DFT results

According to PET-OMat-S (machine-learned potential), Ca3Fe2PbO9 (space group P-3m1) has a lowest optical phonon frequency at Γ (imaginary shown as negative) of -197.3 cm⁻¹.
At the MACE-MPA-0 (machine-learned potential) level, the cadmium zinc oxide Cd4ZnO5 (space group I4, No. 79) shows a lowest optical phonon frequency at Γ (imaginary shown as negative) of 102.8 cm⁻¹.
According to PBEsol, CuNiPt2 (space group P-1) has a lowest optical phonon frequency at Γ (imaginary shown as negative) of 74.90 cm⁻¹.
According to MACE-MPA-0 (machine-learned potential), the tungsten niobium chromium nitride WNb2Cr2N5 (space group Imm2, No. 44) has a lowest optical phonon frequency at Γ (imaginary shown as negative) of -65.18 cm⁻¹.